First-principles data

* Ge(100)-(2×1), with one Br on each dimer atom, etch step (*Ge)GeBr3 + HBr(g) → *GeH + GeBr4(g) (HBr breaking the last Ge-Ge back bond; once the site has reacted with 2 HBr), 1.28 nm² cell: r2SCAN+rVV10 (remark: includes the strain of a crowded layer; the saddle covers only a later part of the step) dipole change Δμ per cell along the outward surface normal (TS minus starting surface) 0.15 e Å, q_Hirshfeld(reacting Br, TS) -0.16 e, q_Hirshfeld(reacting H, TS) -0.02 e
* H-Si(110) surface with each top Si atom singly terminated, etch step (*Si)(*SiH)2SiI + HI(g) → (*Si)(*SiH)SiI2 + *SiH2 (HI breaking the Si-Si chain bond), lateral cell size: 1.25 nm²: r2SCAN+rVV10 change in outward dipole moment per cell from the initial surface to the adsorbed products -0.32 e Å
* α-cristobalite SiO₂(101) slab with 4.9 single Si–OH groups per square nanometer of surface, reaction O-Zr(NEtMe)3* + OH → O-Zr(NEtMe)2(NMeCHMe)* + H2O (hydrogen abstraction by a radical; following O-H* + Zr(NEtMe)4 → O-Zr(NEtMe)3* + HNEtMe; the grafted Zr is bonded to one O and one OH of the surface), computational cell spanning 1.63 nm^2: r2SCAN+rVV10 outward dipole moment change Δμ per cell after the reaction step, relative to the surface before it, excluding any gas-phase product 0.11 e Å
* Si0.5Ge0.5(100)-(2×1), with one H on each dimer atom, etch step H2O2(g) → H2O (near the surface, with no covalent bond to it) + O (on a further Ge and a further Si), with the surface's Ge-Si parted (the first reaction of H2O2 near the Ge-Si dimer bond of (*Ge)(*Si)(*SiH)GeH), at a site with one Ge that starts bonded to H at 1.54, Si at 2.40, Si at 2.46 and Ge at 2.44 Å, 1.22 nm² cell: r2SCAN+rVV10 (remark: one random arrangement of the alloy) dipole change Δμ per cell along the outward surface normal (TS minus starting surface) -0.10 e Å, q_Hirshfeld(reacting Ge, TS) 0.05 e, q_Hirshfeld(reacting Si, TS) 0.07 e, change in outward dipole moment per cell from the initial surface to the adsorbed products 0.06 e Å
* β-Si3N4(0001) with 6.0 NH2 and 6.0 NH per nm², etch step (*N)2(*NH)Zr(NH2) + HF(g) + H2O(g) → (*N)2(*NH)ZrF + H2O(g) + NH3(g) (HF replacing NH2, with H2O as the proton's relay; Zr in place of the reacting Si atom; the site also has a dative bond to *NH), 1.50 nm² cell: r2SCAN+rVV10 outward surface dipole change per cell from before to after the step, with any gas-phase product removed -0.22 e Å